Calculated properties

| compound | case | method | remark | favored charge state with the Fermi energy at the 4H-SiC VBM [e] | thermodynamically stable charge state with the Fermi level at the 4H-SiC CBM [e] |
|---|---|---|---|---|---|
| C-site N near the boundary between SiO₂ and polar-face 4H-SiC | 1.5 Å deep in 4H-SiC from interface 1, SiO₂ on the (0001) Si face, 4-fold Si-coordinated site | HSE | one site in one model; shallow levels aren't counted | 1 | 0.00 |